compound, system, functional, remark, result
single gold adatom on the germanium (100)-(2×1) surface with one hydrogen atom bonded to every dimer atom, -, GGA-PBEsol, "the same calculation in r2SCAN+rVV10 missed its lab check on barriers; a lower route may have been missed; the adatom is metastable, as it's lower once it enters or rearranges the surface; it may sink or react before it hops; it has partly or wholly broken a bond of the surface", lowest-barrier direction's hop activation energy 0.815 eV; adatom migration barrier for hopping in the second most favourable direction 0.815 eV
amorphous In-Zn-O with In:Zn = 1:2, "O atom (bonded to 1 In and 3 Zn; 3.19 Å from the defect) at interstitial H (charge -1; as a hydroxyl; nearest metals Zn at 2.4 Å, Zn at 2.5 Å, In at 2.9 Å, Zn at 3.0 Å and In at 3.1 Å)", r²SCAN, "not checked against measurements; a learned potential made the glass; it may ionize in a larger cell; metals trap two of the electrons, and in HSE06 such forms are almost never as stable as charge +1; includes a lasting rearrangement of the glass; without the cell's charged background, about 0.2 eV higher per unit of positive charge; with the core hole its sign may differ", "O 1s binding energy shift without final-state effects, relative to the O average in the defect-free film 0.26 eV; O 1s binding energy shift in the initial-state approximation, relative to the same atom without the defect 0.52 eV"
conversion of one adsorbed N2H4 to 2 adsorbed NH2 species on the molybdenum (110) surface precovered by C6H6 at an areal density of 1.1 per nm², 1.75 nm² cell, harmonic transition-state theory on rev-vdW-DF2, this method missed its lab check on clean surfaces' barriers; any barrier to entering the layer is left out, "log10 of the reactive sticking coefficient at 300 °C, neglecting site blocking by the layer 0.0"
"hydroxylated α-cristobalite SiO2(101) (single silanols, 4.9 OH/nm²)", "band of the Si-O stretch of OH bonded to Si (mixed with the motion of the slab's own bonds; the higher in wavenumber of 2 such; 3 modes per cell) at the reacting site after the step O-MoCl4* + BEt3 → O-MoEtCl3* + BEt2Cl (earlier: MoCl5 binds at O-H and loses Cl as HCl), 1.6 nm² cell", rev-vdW-DF2, not checked against measurements; the product may have lower forms, IR intensity per cell with the field normal to the surface 12 km/mol